- Tl2CdSnSe4 (I-42m): HSE06, corrected for spin-orbit coupling ΔE_f -0.49 eV per atom